First-principles data

| Compound | Symmetry | Case | Theory | Result |
|---|---|---|---|---|
| γ-MoC | P-6m2 | - | DFT-r2SCAN | resistivity–mean free path product in the basal plane 16.01 10⁻¹⁶ Ω m²; ρ0 × λ (∥ c) 20.29 10⁻¹⁶ Ω m² |
| γ-CuTi | P4/nmm, #129 | at p = 3 GPa | DFT-r2SCAN | resistivity–mean free path product in the basal plane 9.549 10⁻¹⁶ Ω m²; ρ0 × λ (∥ c) 15.67 10⁻¹⁶ Ω m² |
| alpha-yttrium dicarbide | - | under uniaxial strain of -2% in the [001] direction | DFT-PBEsol | resistivity–mean free path product in the basal plane 11.81 10⁻¹⁶ Ω m²; ρ0 × λ (∥ c) 7.913 10⁻¹⁶ Ω m²; strain-induced change in total energy 8.946 meV per atom; uniaxial stress (tension positive) -11.21 GPa |
| β-lanthanum metal | - | (001)-plane biaxial strain: +2% | DFT-PBEsol | resistivity–mean free path product in the basal plane 7.138 10⁻¹⁶ Ω m²; ρ0 × λ (∥ c) 7.262 10⁻¹⁶ Ω m²; mean in-plane stress σ∥ (positive = tensile) 1.003 GPa |
| niobium vanadium nitride (NbVN₂) | P6̄m2, #187 | - | DFT-r2SCAN | resistivity–mean free path product in the basal plane 23.49 10⁻¹⁶ Ω m²; ρ0 × λ (∥ c) 19.13 10⁻¹⁶ Ω m² |
| WMoC | P3m1 | - | revPBE | resistivity–mean free path product in the basal plane 9.084 10⁻¹⁶ Ω m²; ρ0 × λ (∥ c) 6.447 10⁻¹⁶ Ω m² |
| NaCl-type scandium monosulphide | - | (111)-plane biaxial strain: +3% | DFT-PBE | resistivity–mean free path product in the basal plane 9.051 10⁻¹⁶ Ω m²; ρ0 × λ (∥ c) 8.927 10⁻¹⁶ Ω m² |
| metallic lithium | Im3̄m, #229 | (001)-plane biaxial strain: +0.8% | DFT-r2SCAN | resistivity–mean free path product in the basal plane 9.635 10⁻¹⁶ Ω m²; ρ0 × λ (∥ c) 9.605 10⁻¹⁶ Ω m²; strain-induced change in total energy -0.185 meV per atom; mean in-plane stress σ∥ (positive = tensile) -0.078 GPa |
| fluorite-type LaH2 | Fm-3m | +1% biaxial strain in the (001) plane | DFT-PBEsol | resistivity–mean free path product in the basal plane 17.11 10⁻¹⁶ Ω m²; ρ0 × λ (∥ c) 16.33 10⁻¹⁶ Ω m²; strain-induced change in total energy 0.679 meV per atom; mean in-plane stress σ∥ (positive = tensile) 0.771 GPa |
| Hf2Pd | I4/mmm | on the lattice of Hf2Cu | DFT-r2SCAN | resistivity–mean free path product in the basal plane 12.92 10⁻¹⁶ Ω m²; ρ0 × λ (∥ c) 9.730 10⁻¹⁶ Ω m² |
| alpha-Ti | P63/mmc | - | DFT-r2SCAN | resistivity–mean free path product in the basal plane 13.07 10⁻¹⁶ Ω m²; ρ0 × λ (∥ c) 10.47 10⁻¹⁶ Ω m² |
| β-elemental tin | - | (001)-plane biaxial strain: -1% | DFT-PBEsol | resistivity–mean free path product in the basal plane 7.868 10⁻¹⁶ Ω m²; ρ0 × λ (∥ c) 9.216 10⁻¹⁶ Ω m²; strain-induced change in total energy 2.071 meV per atom; mean in-plane stress σ∥ (positive = tensile) -1.349 GPa |
| Ti-W-Rh-Cu compound TiWRhCu | P4mm, #99 | - | DFT-PBEsol | resistivity–mean free path product in the basal plane 10.59 10⁻¹⁶ Ω m²; ρ0 × λ (∥ c) 18.53 10⁻¹⁶ Ω m² |
| zirconium ruthenium platinum silicide (ZrRuPtSi₂) | I4̄m2, #119 | - | DFT-r2SCAN | resistivity–mean free path product in the basal plane 16.72 10⁻¹⁶ Ω m²; ρ0 × λ (∥ c) 9.583 10⁻¹⁶ Ω m²; Poisson's ratio (Hill) 0.287; vL (polycrystal) 6.021 km s⁻¹; S-wave velocity of the polycrystalline material 3.289 km s⁻¹; ΘD (elastic) 437.4 K |
| body-centered cubic columbium | - | (001)-plane biaxial strain: -0.75% | DFT-PBE | resistivity–mean free path product in the basal plane 3.811 10⁻¹⁶ Ω m²; ρ0 × λ (∥ c) 3.857 10⁻¹⁶ Ω m² |
| Pt2Si | I4/mmm | at 8 GPa | DFT-PBE | resistivity–mean free path product in the basal plane 17.23 10⁻¹⁶ Ω m²; ρ0 × λ (∥ c) 6.198 10⁻¹⁶ Ω m² |
| hcp yttrium | P6₃/mmc, #194 | at p = 3 GPa | DFT-PBEsol | resistivity–mean free path product in the basal plane 12.58 10⁻¹⁶ Ω m²; ρ0 × λ (∥ c) 5.575 10⁻¹⁶ Ω m² |
| hafnium tungsten nitride (HfWN) | P3m1, #156 | lattice fixed to that of HfWC | DFT-PBEsol | resistivity–mean free path product in the basal plane 12.39 10⁻¹⁶ Ω m²; ρ0 × λ (∥ c) 10.62 10⁻¹⁶ Ω m² |
| TiTaC2 | P4/mmm | on the lattice of ZrTaC2 | DFT-PBEsol | resistivity–mean free path product in the basal plane 10.12 10⁻¹⁶ Ω m²; ρ0 × λ (∥ c) 9.960 10⁻¹⁶ Ω m² |
| CNTi₂ | R3̄m, #166 | - | DFT-PBEsol | resistivity–mean free path product in the basal plane 8.407 10⁻¹⁶ Ω m²; ρ0 × λ (∥ c) 8.659 10⁻¹⁶ Ω m² |
| SrAlSi | P-6m2 | - | DFT-r2SCAN | resistivity–mean free path product in the basal plane 17.14 10⁻¹⁶ Ω m²; ρ0 × λ (∥ c) 28.51 10⁻¹⁶ Ω m² |
| hcp zirconium | - | (0001)-plane biaxial strain: +2% | DFT-r2SCAN | resistivity–mean free path product in the basal plane 15.96 10⁻¹⁶ Ω m²; ρ0 × λ (∥ c) 12.66 10⁻¹⁶ Ω m²; strain-induced change in total energy 9.702 meV per atom; mean in-plane stress σ∥ (positive = tensile) 3.184 GPa |
| γ-titanium monoaluminide | - | - | optB88-vdW | resistivity–mean free path product in the basal plane 8.172 10⁻¹⁶ Ω m²; ρ0 × λ (∥ c) 10.80 10⁻¹⁶ Ω m² |
| MoP | P-6m2 | +1.6% uniaxial strain along [0001], other dimensions held | DFT-PBEsol | resistivity–mean free path product in the basal plane 12.61 10⁻¹⁶ Ω m²; ρ0 × λ (∥ c) 8.984 10⁻¹⁶ Ω m²; strain-induced change in total energy 5.750 meV per atom; uniaxial stress (tension positive) 7.908 GPa |